Crystal  Symmetry  Functional  Magnetization M [μ_B/atom]
trigonal Co2NCl  #156  rSCAN  0.80